Computed values

formula & space group & method & surface energy [J m⁻²] \\
\hline
orthorhombic K₃TiS₃(100) & Cmce, #64 & r2SCAN meta-GGA & 0.21 \\